When a polar o-phase (Pca21) ZrO2 (001) film with 12 layers of metal ions and vacuum on both sides (c as the polar axis, unpassivated, surface polarity assigned as cleaved) is calculated with r2SCAN+rVV10 (remark: not checked against measurements; the film left that phase as it relaxed, and what it became depends on the search), the mean cation q_Bader (cation layer 1 from the +P face) is 2.58 e, the mean cation q_Bader (cation layer 2 from the +P face) is 2.66 e, the mean cation q_Bader (cation layer 3 from the +P face) is 2.67 e, the mean cation q_Bader (cation layer 4 from the +P face) is 2.67 e, the mean cation q_Bader (cation layer 5 from the +P face) is 2.67 e and the mean cation q_Bader (cation layer 6 from the +P face) is 2.67 e. When a free-standing Hf0.5Zr0.5O2 slab (parent phase: tetragonal P42/nmc, orientation: (112), cation layers: 8) (indexed using lattice parameters 3.6, 3.6 and 5.2 Å, alternating planes of hafnium and zirconium, uptake of 1 HF per 37 Å² cell on each face) is calculated with r2SCAN+rVV10 (remark: not checked against measurements; it may have no barrier to the lower form; sensitive to the arrangement of H; only metastable), the cation Bader charge averaged over cation layer 1 (layer 1 at the face with the higher vacuum level) is 2.66 e, the cation Bader charge averaged over cation layer 2 (layer 1 at the face with the higher vacuum level) is 2.65 e, the cation Bader charge averaged over cation layer 3 (layer 1 at the face with the higher vacuum level) is 2.69 e, the cation Bader charge averaged over cation layer 4 (layer 1 at the face with the higher vacuum level) is 2.67 e, the cation Bader charge averaged over cation layer 5 (layer 1 at the face with the higher vacuum level) is 2.68 e and the cation Bader charge averaged over cation layer 6 (layer 1 at the face with the higher vacuum level) is 2.69 e. We ran r2SCAN+rVV10 on a polar o-phase (Pca21) HfO2 (100) film with 6 layers of metal ions and vacuum on both sides (P ∥ c, 1 NH3(ads) per face, 25 Å² cell) (remark: not checked against measurements; sensitive to the arrangement of H) and found that its cation Bader charge averaged over cation layer 1 (layer 1 at the face with the higher vacuum level) is 2.60 e, its cation Bader charge averaged over cation layer 2 (layer 1 at the face with the higher vacuum level) is 2.66 e, its cation Bader charge averaged over cation layer 3 (layer 1 at the face with the higher vacuum level) is 2.66 e, its cation Bader charge averaged over cation layer 4 (layer 1 at the face with the higher vacuum level) is 2.66 e, its cation Bader charge averaged over cation layer 5 (layer 1 at the face with the higher vacuum level) is 2.66 e and its cation Bader charge averaged over cation layer 6 (layer 1 at the face with the higher vacuum level) is 2.59 e.